compound  space group  case  functional  remark  net spin on the atom (in its Voronoi cell) [electrons]
monoclinic ZrO2  P2_1/c  nearest-neighbor Ga_Zr–F_O pair, charge +1, spin 1/2, on the O site with 3 Zr at a mean 2.09 Å, about C1 symmetry, nucleus: F with 2 Zr at 2.10 to 2.12 Å and 1 Ga at 2.40 Å, part of the defect, 2.78 Å from the atom with the most spin  PBEsol on HSE06 geometries  a lower, rearranged state exists  0.000
4H-SiC  P63mc  interstitial Rh, 4H polytype, charge +2, spin 1/2, about Cs symmetry, nucleus: Rh with 6 C at 2.16 to 2.32 Å and 5 Si at 2.16 to 2.63 Å, part of the defect and with the most spin  r2SCAN on HSE06 geometries  -  0.505